Task: estimate the r2SCAN result for LaZnGa2Al in I-4m2.
Answer: real part of the dielectric constant at a wavelength of 633 nm 1.6 and optical dielectric constant (imaginary part, 633 nm) 25

Task: estimate the r2SCAN result for hexagonal LuPdSn in P-62m.
Answer: real part of the dielectric constant at a wavelength of 633 nm -2.6 and optical dielectric constant (imaginary part, 633 nm) 20

Task: estimate the r2SCAN result for orthorhombic Sc2Ni2Al in Immm.
Answer: real part of the dielectric constant at a wavelength of 633 nm -0.66 and optical dielectric constant (imaginary part, 633 nm) 17

Q: What does r2SCAN give for rhombohedral Sc3Ni8Al in R3m?
A: The real part of the dielectric constant at a wavelength of 633 nm is -8.3 and the optical dielectric constant (imaginary part, 633 nm) is 18.

Q: What does r2SCAN give for hcp Re in P63/mmc?
A: The real part of the dielectric constant at a wavelength of 633 nm is 3.0 and the optical dielectric constant (imaginary part, 633 nm) is 23.

Q: What does r2SCAN give for tetragonal SrYGa4 in I-4m2?
A: The real part of the dielectric constant at a wavelength of 633 nm is 3.3 and the optical dielectric constant (imaginary part, 633 nm) is 15.

Q: What does r2SCAN give for monoclinic Y2Pd2Al in C2/c?
A: The real part of the dielectric constant at a wavelength of 633 nm is -9.0 and the optical dielectric constant (imaginary part, 633 nm) is 14.

Q: What does r2SCAN give for hexagonal YPbH in P-6m2?
A: The real part of the dielectric constant at a wavelength of 633 nm is 9.7 and the optical dielectric constant (imaginary part, 633 nm) is 15.

Q: What does r2SCAN give for orthorhombic Nb3Mo2Ir in Cmmm?
A: The real part of the dielectric constant at a wavelength of 633 nm is -10 and the optical dielectric constant (imaginary part, 633 nm) is 40.

Task: estimate the r2SCAN result for tetragonal SrRh2Zn2 in I4/mmm.
Answer: real part of the dielectric constant at a wavelength of 633 nm -6.9 and optical dielectric constant (imaginary part, 633 nm) 15

Q: What does r2SCAN give for orthorhombic Ag2Au in Immm?
A: The real part of the dielectric constant at a wavelength of 633 nm is -16 and the optical dielectric constant (imaginary part, 633 nm) is 2.5.

Q: What does r2SCAN give for monoclinic Sr2RhZn2 in C2/m?
A: The real part of the dielectric constant at a wavelength of 633 nm is -4.2 and the optical dielectric constant (imaginary part, 633 nm) is 16.